Crystal  Space group  System  Theory  Remark  Energy of substitution [eV]
ScFeGe  P4/nmm  Co substituting for Fe, 1 in 8  HSE06  doubtful: it includes the strain energy of another functional's geometry  0.40